Calculated properties

cubic Rb2KFeF6 (space group Fm-3m, #225), in the unit cell of Rb2KScF6 by PBEsol => mean NN distance 2.259 Å, mean bond length between the Fe site and its 6 nearest neighbours 1.950 Å
Sr2ZrSnO6 (space group P4/mmm), on the lattice of Ba2ZrSnO6 by LDA => mean NN distance 2.228 Å, mean bond length between the Sr site and its 12 nearest neighbours 2.920 Å
orthorhombic RuCuAl2 (space group Cmmm, #65), (100)-plane biaxial strain: -1.5%, cell clamped out of plane by PBEsol => mean NN distance 2.527 Å, smallest first-neighbour distance of ruthenium 2.509 Å, longest Ru–neighbour distance in the first coordination sphere 3.005 Å
BaSrO2 (space group R-3m), +1.5% shear strain between [0001] and [11-20] by LDA => mean NN distance 2.595 Å, smallest first-neighbour distance of oxygen 2.565 Å, longest O–neighbour distance in the first coordination sphere 2.721 Å
ordered CrI0.5Br2.5, 2D slab, in-plane εxx = εyy = -1% by PBEsol => mean NN distance 2.497 Å, thickness d from the bottommost to the topmost atom 3.054 Å, smallest first-neighbour distance of chromium 2.472 Å, longest Cr–neighbour distance in the first coordination sphere 2.662 Å
Sc2C2IBr, 2D slab, in the unit cell of Y2C2IBr by PBE => mean NN distance 2.133 Å, thickness d from the bottommost to the topmost atom 6.145 Å, mean distance between the Sc site and its first-shell neighbors 2.449 Å
trigonal Al3P2Sb (space group P3m1, #156), in the unit cell of Ga3P2Sb by PBE => mean NN distance 2.430 Å, mean bond length between the Al site and its 4 nearest neighbours 2.492 Å
HfTiSi2 (space group P21/m), -2.4% uniaxial strain along [100], other dimensions held by PBE => mean NN distance 2.514 Å, smallest first-neighbour distance of titanium 2.591 Å, longest Ti–neighbour distance in the first coordination sphere 2.807 Å